Simulation summary

Formula & Case & Functional & Remark & Result \\
\hline
Cl substituting for Al at the metastable form of the coincidence interface of Al3Sc(111) with N-terminated wurtzite AlN(000-1) & one solute atom per 1.16 nm², matched at 4:13 surface cells, rotated by 13.9°, AlN strained by 3.2% and 3.2% & DFT (PBEsol) & not checked against measurements; an idealized interface, with no sites tried inside the AlN; the clean interface may be only metastable; the solute relaxes over 1 Å off that site & segregation energy from a substitutional site in bulk Al3Sc (negative if bound) (most stable site) -2.00 eV \\
HfO2 in the polar orthorhombic Pca2_1 structure with V replacing 12.5% of the cations and 3.12% of the cation sites left empty for charge compensation & stress-free, one quasi-random Hf27V4O64 cell & DFT (PBEsol) & not checked against measurements & mean optical permittivity 5.50 \\
reaction Ru(Me-amd)2(CO)2(g) + SiH3N(CH3)2(g) → RuSi(s) + 2 CH3NCCH2(g) + CH3NCH2(g) + 2 HCN(g) + 2 CO(g) + 5 H2(g) & Me-amd: N,N'-dimethylacetamidinate & RPBE//rev-vdW-DF2 & this method missed its lab check, putting depositions too far uphill & electronic reaction energy 7.31 eV; reaction free energy with each gas at 1 bar (200 °C) -0.70 eV; reaction free energy with each gas at 1 bar (300 °C) -2.09 eV; reaction free energy with each gas at 1 bar (400 °C) -3.49 eV \\
a 5-atom W cluster on bare α-Al2O3(0001) & unreacted with the surface & rev-vdW-DF2 & the same calculation in r2SCAN+rVV10 missed its lab check; the flat form isn't level & energy of the heaped or upright form less the flat-lying form -0.78 eV \\
loss of one I atom from adsorbed CH3I to the Mo(110) surface, leaving CH3* and I* & - & r2SCAN+rVV10//rev-vdW-DF2 & not checked against measurements & reaction energy (each species adsorbed separately) -2.47 eV \\
the gas-phase reaction FeCpCl(CO)2 → FeCpCl(CO) + CO & - & a collision-limit estimate on CCSD(T)//PBE0-D3(BJ) & not checked against measurements; a ground state's spin is unsure; a large T1 diagnostic & log10 of an upper bound on the high-pressure rate constant in s⁻¹ (200 °C) 4.4; log10 of an upper bound on the high-pressure rate constant in s⁻¹ (300 °C) 7.0; log10 of an upper bound on the high-pressure rate constant in s⁻¹ (400 °C) 8.8 \\
Mo(NtBu)2(NMe2)2 adsorbed on bare β-Mo2N(001) & coverage 0.69 per nm², intact & vdW-DF2 & the surface is metastable, as it has a lower form & shortest bond from adsorbate N to surface Mo 2.06 Å \\
reaction Si3H8* → SiH3SiHSiH3* + H* on MnP-type RhSi(011) & - & non-spin-polarized r2SCAN+rVV10//rev-vdW-DF2 in VASP & the same calculation in rev-vdW-DF2 missed its lab check; these minima needn't be the lowest & forward barrier from the local minimum just before the transition state 0.235 eV; reverse barrier from the local minimum just after the transition state 1.066 eV \\